Simulation summary

hydrogenated amorphous silicon nitride (a-SiN:H, 20 at.% H, Si44N62H26 supercell), one NH3 molecule, at one cell's bottleneck, in a ring of 9 Si and 9 N atoms, centred 1.7 Å from the nearest atom of the undisturbed glass, closest contact N to H 1.66 Å by r2SCAN+rVV10 (remark: the glass is a bond-switching model; for the intact gas, which may also react with the glass) => hop distance over the barrier 4.8 Å, maximum net displacement of a glass atom in the jump over the barrier 0.4 Å, saddle-point energy of that single hop relative to its higher-energy endpoint (lower-precision settings) 0.50 eV, barrier height of that single hop above the lower of its two minima, at coarser numerical settings 1.72 eV
hydrogenated amorphous silicon carbon nitride (SiCN:H) with 39 at.% H (model composition Si36N22C28H54), one Ne atom, at one cell's bottleneck, centred 2.17 Å from the nearest atom of the undisturbed glass, closest contact Ne to H 2.28 Å by r2SCAN+rVV10 (remark: the glass is a bond-switching model) => hop distance over the barrier 6.2 Å, maximum net displacement of a glass atom in the jump over the barrier 0.0 Å, saddle-point energy of that single hop relative to its higher-energy endpoint (lower-precision settings) 0.11 eV, barrier height of that single hop above the lower of its two minima, at coarser numerical settings 0.12 eV
vitreous SiO2, one Xe atom, at one cell's bottleneck, in a ring of 9 Si and 9 O atoms, centred 2.21 Å from the nearest atom of the undisturbed glass, closest contact Xe to O 2.81 Å by r2SCAN+rVV10 (remark: a learned potential made the glass) => hop distance over the barrier 6.3 Å, maximum net displacement of a glass atom in the jump over the barrier 0.8 Å, saddle-point energy of that single hop relative to its higher-energy endpoint (lower-precision settings) 1.98 eV, barrier height of that single hop above the lower of its two minima, at coarser numerical settings 2.88 eV
non-crystalline silicon oxycarbide containing 9 atom % C but no H (simulation cell Si42C10O64), one CH4 molecule, at one cell's bottleneck, in a ring of 7 Si and 7 O atoms, centred 2.31 Å from the nearest atom of the undisturbed glass, closest contact H to O 2.12 Å by r2SCAN+rVV10 (remark: the glass is a bond-switching model) => hop distance over the barrier 7.7 Å, maximum net displacement of a glass atom in the jump over the barrier 0.2 Å, saddle-point energy of that single hop relative to its higher-energy endpoint (lower-precision settings) 1.28 eV, barrier height of that single hop above the lower of its two minima, at coarser numerical settings 1.71 eV
Si32P4O74 supercell representing PSG with Si/P = 8, one NO molecule, at one cell's bottleneck, in a ring of 12 Si, 1 P and 13 O atoms, centred 2.22 Å from the nearest atom of the undisturbed glass, closest contact O to O 2.51 Å by r2SCAN+rVV10 (remark: the glass is a bond-switching model; the search can miss sites where the gas takes an electron or reacts) => hop distance over the barrier 7.5 Å, maximum net displacement of a glass atom in the jump over the barrier 0.1 Å, saddle-point energy of that single hop relative to its higher-energy endpoint (lower-precision settings) 0.88 eV, barrier height of that single hop above the lower of its two minima, at coarser numerical settings 0.91 eV
porous OSG (SiCOH) with CH3/Si = 2/3 (Si27C18O45H54 cell), one He atom, at one cell's bottleneck, centred 2.95 Å from the nearest atom of the undisturbed glass, closest contact He to H 2.98 Å by r2SCAN+rVV10 (remark: the glass is a bond-switching model; the top is approximate, as no saddle converged) => hop distance over the barrier 4.4 Å, maximum net displacement of a glass atom in the jump over the barrier 0.0 Å, saddle-point energy of that single hop relative to its higher-energy endpoint (lower-precision settings) 0.00 eV, barrier height of that single hop above the lower of its two minima, at coarser numerical settings 0.01 eV
organosilicate glass (SiCOH) with CH3/Si = 1 (Si22C22O33H66 model), one Ar atom, at one cell's bottleneck, centred 2.17 Å from the nearest atom of the undisturbed glass, closest contact Ar to H 2.64 Å by r2SCAN+rVV10 (remark: the glass is a bond-switching model) => hop distance over the barrier 4.7 Å, maximum net displacement of a glass atom in the jump over the barrier 2.2 Å, saddle-point energy of that single hop relative to its higher-energy endpoint (lower-precision settings) 0.20 eV, barrier height of that single hop above the lower of its two minima, at coarser numerical settings 0.48 eV
amorphous carbon hydrogenated to 36 at.% H (model composition C96H54), one HCl molecule, at one cell's bottleneck, in a ring of 27 C atoms, centred 1.48 Å from the nearest atom of the undisturbed glass, closest contact H to C 1.45 Å by r2SCAN+rVV10 (remark: the glass is a bond-switching model; for the intact gas, which may also react with the glass) => hop distance over the barrier 10.2 Å, maximum net displacement of a glass atom in the jump over the barrier 0.0 Å, saddle-point energy of that single hop relative to its higher-energy endpoint (lower-precision settings) 3.97 eV, barrier height of that single hop above the lower of its two minima, at coarser numerical settings 3.98 eV
vitreous ZrO2, one He atom, at one cell's bottleneck, in a ring of 4 Zr and 4 O atoms, centred 0.52 Å from the nearest atom of the undisturbed glass, closest contact He to O 2.23 Å by r2SCAN+rVV10 (remark: a learned potential made the glass; bonds of the glass change) => hop distance over the barrier 4.2 Å, maximum net displacement of a glass atom in the jump over the barrier 0.2 Å, saddle-point energy of that single hop relative to its higher-energy endpoint (lower-precision settings) 0.59 eV, barrier height of that single hop above the lower of its two minima, at coarser numerical settings 1.59 eV
organosilicate glass (SiCOH) with CH2 as a quarter of its bridges (modelled as Si32C16O48H32), one NO molecule, at one cell's bottleneck, in a ring of 8 Si, 2 C and 6 O atoms, centred 1.35 Å from the nearest atom of the undisturbed glass, closest contact O to H 2.33 Å by r2SCAN+rVV10 (remark: the glass is a bond-switching model; the search can miss sites where the gas takes an electron or reacts) => hop distance over the barrier 5.8 Å, maximum net displacement of a glass atom in the jump over the barrier 1.1 Å
amorphous SiO2 with one OH group to six Si (modelled as Si36O75H6), one Xe atom, at one cell's bottleneck, in a ring of 10 Si and 10 O atoms, centred 2.01 Å from the nearest atom of the undisturbed glass, closest contact Xe to O 2.88 Å by r2SCAN+rVV10 (remark: the glass is a bond-switching model) => hop distance over the barrier 8.4 Å, maximum net displacement of a glass atom in the jump over the barrier 2.4 Å, saddle-point energy of that single hop relative to its higher-energy endpoint (lower-precision settings) 1.89 eV, barrier height of that single hop above the lower of its two minima, at coarser numerical settings 1.90 eV
vitreous Si3N4, one Ne atom, at one cell's bottleneck, in a ring of 5 Si and 5 N atoms, centred 1.18 Å from the nearest atom of the undisturbed glass, closest contact Ne to N 2.20 Å by r2SCAN+rVV10 (remark: a learned potential made the glass; bonds of the glass change) => hop distance over the barrier 3.9 Å, maximum net displacement of a glass atom in the jump over the barrier 0.2 Å, saddle-point energy of that single hop relative to its higher-energy endpoint (lower-precision settings) 1.37 eV, barrier height of that single hop above the lower of its two minima, at coarser numerical settings 1.63 eV
vitreous Si4O5N2, one HF molecule, at one cell's bottleneck, in a ring of 8 Si, 3 N and 5 O atoms, centred 1.91 Å from the nearest atom of the undisturbed glass, closest contact H to O 1.80 Å by r2SCAN+rVV10 (remark: a learned potential made the glass; for the intact gas, which may also react with the glass) => hop distance over the barrier 3.3 Å, maximum net displacement of a glass atom in the jump over the barrier 0.5 Å, saddle-point energy of that single hop relative to its higher-energy endpoint (lower-precision settings) 0.18 eV, barrier height of that single hop above the lower of its two minima, at coarser numerical settings 0.86 eV